{"compound": "fluorinated monoclinic HfO2(-111) surface (18.3 F/nm²)", "system": "surface F atom (bonded to 2 Hf; 1.1 Å below the adsorbate-free surface's top heavy atom; one of 2 alike) beside intact adsorbed SiMe3Cl, θ = 0.76 nm⁻²", "method": "r²SCAN+rVV10", "remark": "the surface is metastable, as it has a lower form; a bond of the surface opens", "smallest bond length d(F–Hf) [Å]": 2.06, "F-Hf bond length (max) [Å]": 2.14}